First-principles data

r2SCAN+rVV10 run on SiN:H (amorphous, H content 20 at.%, model Si44N62H26), reaction Si-N + H2O → Si-OH + H-N of one molecule with one Si-N bond, at one 1.74 Å bond picked for a low transition state, with the attacked Si bonded to 4 N, and the leaving N to 1 H and 2 Si at angles of 115° and 124° to the bond, in the product (remark: the glass is a bond-switching model; the attacked bond doesn't fully break) finished: Bader charge of the attacked Si = 3.12 e, Bader charge of the leaving N = -1.68 e, Bader charge of the molecule's O = -1.43 e, Bader charge of the transferred H = 0.46 e
rev-vdW-DF2 run on reaction CuO(cod)* → Cu(cod)* + O* on Cu(111), cod: 1,5-cyclooctadiene (remark: this method missed its lab check; the saddle has no imaginary mode on a rigid slab; the top lies below the separated reactants or products) finished: activation barrier from the adsorbed reactant = 0.06 eV
HSE06 on r2SCAN geometries run on low-density a-InGaZnO4 model with ρ = 5.24 g·cm⁻³, H atom (neighbours In at 1.83 Å (which has 5 O), Zn at 2.01 Å (4 O); nearest O at 2.55 and 2.61 Å) at interstitial H (charge -1; as H on metal; nearest metals In at 1.8 Å, Zn at 2.0 Å, Zn at 2.4 Å, Zn at 2.5 Å and In at 3.2 Å) (remark: such values missed their lab check, which had only other elements; a learned potential made the glass; usually not the lowest form at this charge) finished: quadrupole coupling C_Q of ²H = 0.038 MHz, field-gradient asymmetry η = 0.53
a mean-field microkinetic model on optB88-vdW//rev-vdW-DF2 (worse than guessing on published processes) run on thermal ALD of Ru on Ru(0001) from Ru(2,3-dimethylbutadiene)(CO)3, followed by H2O, doses: 10 Pa for 2 s then 100 Pa for 10 s, with 5 s purges, dmbd: 2,3-dimethylbutadiene (remark: this model missed its lab check; the model has no sink for the precursor's carbon, so any that stays limits growth; self-limited growth) finished: net Ru growth per cycle (300 °C) = 2.9 atoms/nm², net Ru growth per cycle (400 °C) = 3.5 atoms/nm²
CCSD(T)//ωB97X-D3(BJ) run on gas-phase dissociative electron attachment e⁻ + EtNH2 → CH2NH2 + CH3⁻, parent molecule: ethylamine (remark: not checked against measurements) finished: thermochemical threshold energy at 0 K = 3.43 eV
r2SCAN run on amorphous phase of In-Ga-Zn-O with 2:3:1 cation stoichiometry, In atom (bonded to 5 O at 2.07 to 2.29 Å), quenched structure 1, no defects (remark: such values missed their lab check, which had only other elements; a learned potential made the glass) finished: quadrupole coupling C_Q of ¹¹⁵In = -127 MHz, field-gradient asymmetry η = 0.54
transition-state theory on PBE0-D3(BJ) run on gas-phase reaction Zr(iBu)Cl3 → ZrHCl3 + Me2C=CH2 (remark: not checked against measurements; the saddle lies below the separated products) finished: log10 of the high-pressure rate constant in s⁻¹ (200 °C) = 1.8, log10 of the high-pressure rate constant in s⁻¹ (300 °C) = 3.8, log10 of the high-pressure rate constant in s⁻¹ (400 °C) = 5.2
r2SCAN ΔSCF run on rock-salt MgO, H–B defect pair (H_i–B_Mg), charge 0, atom: B with 1 H at 1.14 Å, 3 O at 1.56 Å and 3 Mg at 2.51 Å, part of the defect (remark: such values missed their lab check, which had only other elements) finished: core-level B 1s binding-energy shift (relative to B on Mg's site at charge +1) = -3.03 eV, initial-state part of the B 1s shift (relative to B on Mg's site at charge +1) = -2.67 eV, final-state (screening) part of the B 1s shift (relative to B on Mg's site at charge +1) = -0.36 eV
r2SCAN-D4//ωB97X-D3(BJ) run on the gas-phase dissociative electron attachment e⁻ + CHClBr → CHBr⁻ + Cl (remark: not checked against measurements) finished: thermochemical threshold energy at 0 K = 2.27 eV
rev-vdW-DF2 run on W_2 cluster on NH2/H-terminated Si(100)-(2×1) (one NH2 and one H per dimer, all NH2 on the same side of the dimer row), lowest-energy isomer located, incl. any surface reaction (remark: the same calculation in r2SCAN+rVV10 missed its lab check; may include a change of the surface itself; an atom lies within the surface; it reacts with the surface, and a lower structure may well be missing) finished: energy per atom relative to the bulk metal = 2.87 eV, binding energy per atom against free atoms (positive if bound) = 5.86 eV
r2SCAN+rVV10 run on amorphous Al2O3 with 7.2 OH/nm², MoCl5 adsorbed on a full inhibitor layer of pyrrole (bound by pyrrole + OH* → C4H4N* + H2O; 2.7 per nm²), less one molecule per cell,, 1.11 nm² surface unit cell (remark: one patch of a glass that a learned potential made; the slab has a lower form) finished: shortest distance from the molecule's Cl to the surface's H = 2.54 Å, shortest distance from the molecule's Mo to the surface's O = 2.31 Å, shortest distance from the molecule's Cl to the surface's Al = 2.33 Å, height of the precursor's Mo above the undisturbed layer's top heavy atom = -0.2 Å, net Bader charge of the adsorbed molecule = -0.75 e
PBE0-D3(BJ)/SMD//B3LYP-D4 with no outer waters run on [Co(H2O)6]²⁺ + C2H3N3 ⇌ [Co(C2H3N3)(H2O)5]²⁺ + H2O in water, ligand, in any protonation state: 1,2,4-triazole (remark: the same calculation in ωB97M-V/SMD missed its lab check; the method's mean absolute error on like measurements is 8.8 log units) finished: log10 of the binding constant at 25 °C = 2.4